Simulation summary

r²SCAN+rVV10 predicts that Cs₂AgCrI₆ [R-3m] has a max. atomic moment of 3.20 Bohr magnetons, a magnetisation μ0M of 0.00 T and a lowest energy among non-FM spin configurations, referenced to FM of -5 meV per magnetic atom.
r²SCAN predicts that MnCuGa₄ [P4₂/mmc] has a max. atomic moment of 2.51 Bohr magnetons, a magnetisation μ0M of 0.00 T, an absolute spin polarisation at the Fermi level of 0.0 % and a lowest energy among non-FM spin configurations, referenced to FM of -86 meV per magnetic atom.
r²SCAN+rVV10 gives Y2Ni2I [P63/mmc] (remark: the magnetic order is undecided) a max. atomic moment of 0.11 Bohr magnetons, a magnetisation μ0M of 0.02 T, an absolute spin polarisation at the Fermi level of 28 % and a lowest energy among non-FM spin configurations, referenced to FM of 0.0 meV per magnetic atom.
r²SCAN gives Mn2Ge [Fm-3m] a max. atomic moment of 3.98 Bohr magnetons, a magnetisation μ0M of 0.00 T and a lowest energy among non-FM spin configurations, referenced to FM of -265 meV per magnetic atom.
r²SCAN gives Mg₅Ni₂O₈ [Immm] a max. atomic moment of 1.65 Bohr magnetons, a magnetisation μ0M of 0.00 T and a lowest energy among non-FM spin configurations, referenced to FM of -6 meV per magnetic atom.
r²SCAN+U gives Lu₂MnCrO₇ [C2] a max. atomic moment of 2.62 Bohr magnetons, a magnetisation μ0M of 0.48 T and a lowest energy among non-FM spin configurations, referenced to FM of 1 meV per magnetic atom.
r²SCAN+U+rVV10 gives MnTcI₆ [P-31m] (remark: the magnetic order is undecided) a max. atomic moment of 4.53 Bohr magnetons, a magnetisation μ0M of 0.08 T and a lowest energy among non-FM spin configurations, referenced to FM of -59 meV per magnetic atom.
r²SCAN gives LaFe₅O₁₂ [P-31m] a max. atomic moment of 3.73 Bohr magnetons and a lowest energy among non-FM spin configurations, referenced to FM of -64 meV per magnetic atom.
r²SCAN gives MnCo₂B₃ [Cmcm] a max. atomic moment of 2.25 Bohr magnetons, a magnetisation μ0M of 0.65 T, an absolute spin polarisation at the Fermi level of 7 % and a lowest energy among non-FM spin configurations, referenced to FM of 39 meV per magnetic atom.
r²SCAN gives Sc₂Fe₃Rh [R-3m] a max. atomic moment of 2.77 Bohr magnetons, a magnetisation μ0M of 0.84 T, an absolute spin polarisation at the Fermi level of 33 % and a lowest energy among non-FM spin configurations, referenced to FM of 91.4 meV per magnetic atom.
r²SCAN predicts that ZnNi₂O₄ [Fd-3m] has a max. atomic moment of 0.96 Bohr magnetons, a magnetisation μ0M of 0.34 T, an absolute spin polarisation at the Fermi level of 100 % and a lowest energy among non-FM spin configurations, referenced to FM of 6 meV per magnetic atom.
r²SCAN+U gives La₄Fe₃O₁₂ [P2/m] (remark: the magnetic order is undecided) a max. atomic moment of 3.70 Bohr magnetons, a magnetisation μ0M of 0.20 T, an absolute spin polarisation at the Fermi level of 100 % and a lowest energy among non-FM spin configurations, referenced to FM of 0.0 meV per magnetic atom.